crystal & case & method & remark & binding energy (positive if they attract) (Fermi level at the host's own trapped hole's level) [eV] \\
\hline
baddeleyite-type HfO$_{2}$ & Ti substituting for Hf complexed with S substituting for O & HSE & S_O–Ti_Hf(+6) may not be converged; the host may rearrange around S_O–Ti_Hf(+6); S_O(+8) may not be converged & 0.32 \\